[DFT (PBEsol)] Mg2Zn3STe4 in R3m, biaxially strained by +1.5% in the (11-20) plane: minimum optical phonon frequency ω_min at the Γ point (imaginary modes negative) = 28.90 cm⁻¹